We ran r²SCAN+D4 on HfMo6S14Cl12 in C2/m and found that its magnetic moment per atom is 0.00 μB/atom. We ran r²SCAN, against HSE06's band edges on a phosphorus dopant on a germanium site in orthorhombic BaGe2 and found that its E_C − E_D for the P donor is 0.05 eV, its acceptor charge transition level referenced to the VBM is 0.94 eV and its depth of the deepest CTL from the closest band edge is 0.05 eV. When Cu7Si6O18 in R3, rhombohedral is calculated with r²SCAN (remark: the magnetic order is undecided), the largest local moment is 0.61 Bohr magnetons, the magnetization is 0.12 T, the spin polarization ratio at the Fermi energy (absolute value) is 100 % and the energy of the lowest non-ferromagnetic order relative to the ferromagnetic state is 1 meV per magnetic atom. We ran r²SCAN on TiSn4Ge3O12 in R-3, rhombohedral and found that its formation energy per atom is -1.88 eV atom⁻¹. When the (110) surface of pyrochlore Y2Ge2O7 in Fd-3m is calculated with PBEsol (remark: may be polar), the surface energy is 1.58 J m⁻². We ran r²SCAN+D4 on Ta4Sb7Se17 in P3, trigonal and found that its bulk modulus K is 35 GPa. We ran HSE06 on Cs16Ag7Bi8InBr48 in R-3, rhombohedral and found that its formation energy per atom is -1.25 eV atom⁻¹. When LiSrYMg3N4 in Pc is calculated with r²SCAN, the density is 3.92 g/cm³, the E_hull (compound itself excluded from the hull) is 60 meV atom⁻¹ and the atomisation energy per atom is 4.18 eV atom⁻¹.